Computed values

DFT (r2SCAN) predicts that Al3 Hf2 Mo1 [R-3m] has a calculated energy band gap of 0.00 eV.
DFT (r2SCAN) gives Lu4 N2 S3 [C2/m] a hole mass 8° off the ab-plane normal of 0.31 m_0, a hole effective mass along [010] of 1.2 m_0 and a hole effective mass m<sub>h</sub>* at 8° from [100] of 4.6 m_0.
DFT (r2SCAN) predicts that ordered W<sub>0.375</sub>Mo<sub>0.625</sub> [Im-3m] has an ε<sub>2</sub>^inter(3 eV) of 24 and an ε<sub>2</sub>^inter(5 eV) of 26.
r2SCAN+rVV10 predicts that C1 Nb1 Te2 V1 [P3m1] has an average atomic basin volume of niobium from Bader analysis of 12.7 Å3, an average atomic basin volume of vanadium from Bader analysis of 9.4 Å3, an average atomic basin volume of carbon from Bader analysis of 12.4 Å3 and an average atomic basin volume of tellurium from Bader analysis of 29.3 Å3.